Within B3LYP-D4/C-PCM with no outer waters, the aqueous [Zr(C6H10NO4)(OH)(H2O)2] complex (capped octahedral, singlet, ligand bound by 2 alcohol O, 1 amine N and 1 carboxyl O; ligand, in any protonation state: bicinate) is found to have a longest Zr–water bond distance of 2.392 Å.